First-principles data

Formula	Space group	System	Theory	Result
ZrTiNb2Si4	Pmmm, No. 47	(1,1) superlattice	PBE	density of states within about 0.4 eV of the Fermi energy 0.505 states/eV per atom
ScNb	P-3m1, No. 164	(4,4) superlattice	PBE	theoretical electronic band gap 0.00 eV